DFT results

crystal & space group & functional & result \\
\hline
CdAsP & I212121 & r2SCAN, on the structure from r2SCAN+rVV10, of the electrons alone, at long wavelengths & refractive index in r2SCAN 3.333; birefringence in r2SCAN 0.425 \\
KNbWO6 & Pnma & r2SCAN & electronic permittivity 4.53; lowest optical vibration -93 cm⁻¹; highest vibration at Γ, with the longitudinal shift 976 cm⁻¹; largest principal refractive index 2.18; largest principal Born charge of Nb 11.74 e \\
SrSb3 & Pm-3m & r2SCAN+rVV10 & share of sunlight that a flat surface absorbs 19 %; plasmonic quality −ε1/ε2 at 532 nm 1.59; reflectance at 532 nm 79 %; transmittance of daylight through a film 10 nm thick 25 %; contrast of the reflectance between polarisations at 532 nm 0 points \\
ordered Ba0.125Ca0.875BrF & Cmm2 & r2SCAN & electronic permittivity by r2SCAN 3.14 \\